Compound & Space group & Functional & Bulk modulus [GPa] \\
\hline
Ta6In3C4 & No. 160 & r2SCAN meta-GGA & 194 \\
Ba3Nb8O11F2 & No. 139 & r2SCAN meta-GGA & 154 \\